When orthorhombic Ba2SrCaP2O in #67 is calculated with MS-PBEl, the energy per atom referenced to the Immm atomic arrangement is -6.850 meV atom⁻¹.